First-principles data

When InGaAlSb3 (Cm) is calculated with HSE (remark: doubtful: it includes the strain energy of another functional's geometry), the formation energy referenced to the Cm phases of Ga2AlSb3 and In2AlSb3 is 4.668 meV per atom.